[PBE] MgZn5Se6 [Pmm2] (remark: doubtful: the cell isn't fully relaxed): E_form = -0.80 eV atom⁻¹
[r2SCAN] PtSe2, sheet: theoretical bandgap energy = 1.59 eV
[LDA] ReRu9 [P-6m2], +1% biaxial strain in the (0001) plane: DOS near E_F (about ±0.2 eV) = 0.789 states/eV per atom, E_strained − E_unstrained = 5.455 meV per atom, mean in-plane normal stress in the tension-positive convention = 7.369 GPa
[PBE] strontium gallium tantalate (Sr2GaTaO6) [I4/m], -1% biaxial strain in the (001) plane: strain perpendicular to the (001) plane = 0.952 %
[PBE] 8H-zinc(II) sulfide [P63mc], -1% biaxial strain in the (0001) plane: lattice parameter a = 3.807 Å, lattice parameter c = 25.30 Å, mass per unit volume = 4.076 g/cm³, nearest-neighbor distance averaged over all atoms = 2.342 Å, shortest bond length from Zn to its first coordination sphere = 2.342 Å, distance from zinc to the furthest atom in its first coordination sphere = 2.356 Å; vs experiment: unstrained ZnS (8H, P63mc): a = 3.82, c = 24.96 Å; unstrained ZnS (hexagonal, P63mc): density 4.09 g/cm³
[mBJ] Mg2TiSiO6 [R3], -0.8% biaxial strain in the (10-10) plane (remark: doubtful): directionally averaged hole effective mass (harmonic mean) = 2.048 m_0
[r2SCAN] NbW3Se2Te6 [Pm]: DOS near E_F (about ±0.4 eV) = 0.295 states/eV per atom
[MACE-MPA-0 (machine-learned potential)] CuRhTi2 [P4/mmm] (remark: without LO-TO splitting): maximum zone-center phonon frequency (no LO-TO splitting) = 253 cm⁻¹